r2SCAN gives Be$_{2}$O$_{3}$Zn (No. 36) (temperature: 300) a lattice thermal conductivity along the c axis at room temperature (BTE, r2SCAN) of 34.13 W/m·K.
r2SCAN predicts that LiBe2AlS4 (I-4) (temperature: 300) has a lattice thermal conductivity along the c axis at room temperature (BTE, r2SCAN) of 35.22 W/m·K.